DFT results

formula & space group & case & functional & result & measured \\
\hline
HfAl$_2$SrO$_6$ & No. 155 & - & PBE & E$_{form}$ -2.9 eV/atom & - \\
Fe3SSe2 & P-6m2 & -2.4% uniaxial strain along [1-100], other dimensions held & PBE & electronic density of states near the Fermi level (within about 0.4 eV) 1.060 states/eV per atom; degree of spin polarisation around E$_F$ -34.30 %; highest spin magnetic moment among all atomic sites 2.721 μB; E$_{strain}$ 1.867 meV/atom; stress along the uniaxial loading direction (positive for tension) -1.692 GPa & - \\
rock-salt ZrN & No. 225 & ε$_{biax}$ = +3% in the (001) plane & revPBE+SOC & electronic density of states near the Fermi level (within about 0.2 eV) 0.358 states/eV per atom; average Fermi velocity 9.471 10⁵ m/s & - \\
WMoS2Se2 & P-6m2 & - & LDA (VWN) & average electron effective mass 0.49 m0 & - \\
Sb$_2$O$_3$ & No. 132 & - & revTPSS & computed band-gap energy 0.0 eV & Sb2O3 (phase not stated): band gap = 4.2 eV \\
Al$_2$YScO$_6$ & No. 155 & under 4.5 GPa & MACE-MPA-0 (machine-learned potential) & volume per atom 10 Å^3/atom & - \\
Na2Cd3Te4 & P-43m & at 1.5 GPa & rSCAN & volume per atom 33 Å^3/atom & - \\
Mo2S3Se & P-3m1 & +3% biaxial strain in the (0001) plane & PBE+D3(BJ) & computed smallest valence-to-conduction band gap at the same k-point 1.272 eV & - \\
half-Heusler BiNiLu & No. 216 & - & PET-OMat-S (machine-learned potential) & volume per atom 22 Å^3/atom & - \\
AlGa$_2$N$_3$ & No. 156 & under 6 GPa & PBEsol & volume per atom 11 Å^3/atom & - \\
SrCdPCl & Pmm2 & on the lattice of CaCdPCl & PET-OMat-S (machine-learned potential) & arithmetic mean of the Voigt and Reuss shear moduli 19.35 GPa; E$_{Hill}$ 51.83 GPa; Voigt-Reuss-Hill Poisson ratio ν$_{VRH}$ 0.339; speed of sound (longitudinal, polycrystalline) 4.180 km/s; transverse elastic wave velocity in the polycrystal 2.062 km/s; Θ$_D$ (elastic) 237.9 K & - \\
Zn3InGaO6 & R3m & +3.6% biaxial strain in the (0001) plane & MACE-MPA-0+D3(BJ) (machine-learned potential) & E$_{strain}$ 21.19 meV/atom; average in-plane stress (tensile positive) 7.381 GPa & - \\